Q: What does r2SCAN+rVV10 give for a shorted capacitor of polar (Pca21) Hf0.5Zr0.5O2 (001) between W(110) electrodes (8 cation planes thick, ordered alloy, bcc W strained to fit the film, abrupt single-domain model, polarization counted from cubic fluorite, with Y in place of all the outermost cations and 1/2 O removed for each outermost cation at its top interface, polarized toward the top interface) (remark: not checked against measurements)?
A: The change in electron barrier height at the top interface relative to the stoichiometric interface is -0.89 eV.